First-principles data

| formula | symmetry | case | functional | remark | result | expt. |
|---|---|---|---|---|---|---|
| Ge2STe | Cm | - | HSE | - | calculated min. direct gap 0.989 eV | - |
| AlBN2 | Pmmn | - | GW (G0W0@PBE) | - | calculated energy band gap 4.66 eV | - |
| MgSnSSe | P-6m2 | at 3 gigapascals | rev-vdW-DF2 | - | a 3.976 angstrom; cell length c 16.23 angstrom; crystal density 3.798 g cm⁻³; average nearest-neighbour interatomic distance 2.527 angstrom; min. Mg–1NN distance 2.309 angstrom; maximum distance from Mg to its first-shell neighbors 2.309 angstrom | - |
| LiTi3Se6 | P-3m1 | ε_biax = -1.2% in the (0001) plane | PBE+D3(BJ) | - | lattice strain perpendicular to the (0001) planes 0.650 % | - |
| TiSnF8 | - | 2D sheet, biaxial in-plane strain ε = +2% | GGA-PBEsol | - | IP 10.38 eV | - |
| Si4CGe3 | Amm2 | [010] axis strained uniaxially by -1.6% | GGA-PBEsol | doubtful | density of states within about 0.2 eV of the Fermi energy 0.135 states/eV per atom | - |
| m-zirconium(IV) oxide | - | - | LDA | - | effective mass of electrons 1.39 m₀ | - |
| Lu2AsPO8 | I-4m2 | - | SevenNet-0+D3(BJ) (machine-learned potential) | - | lowest zone-centre optic mode frequency (negative when imaginary) 93.93 cm^-1 | - |
| Cd2STe | P3m1 | under biaxial strain of +3% in the (0001) plane, other dimensions fixed | PET-OMat-S (machine-learned potential) | - | energy relative to the unstrained structure 15.24 meV/atom; average in-plane stress (tensile positive) 2.449 GPa | - |
| Sc2V2NiCu | P4/mmm | - | PET-OMat-S (machine-learned potential) | - | enthalpy of formation 0.01 eV/atom | - |
| shandite-type Co3InSnS2 | - | [11-20]–[0001] shear strain: +2.25% | GGA-PBEsol | - | energy relative to the unstrained structure 1.482 meV/atom; shear stress σ_s 1.376 GPa | - |
| Mg2Zn3O5 | Imm2 | - | HSE06@PBE | - | calculated energy band gap 3.21 eV | Zn0.6Mg0.4O (alloy, wurtzite, P63mc): optical gap 4.35 eV (film, 298 K, direct-gap plot, excitonic edge, barrier layer, optical transmittance) |